According to PBEsol, BaPbZr2O6 (space group R3, #146) has a formation energy of -2.93 eV per atom.
At the r²SCAN level, RbTl2ClBr2 (space group Cm) shows a formation energy of -1.44 eV per atom.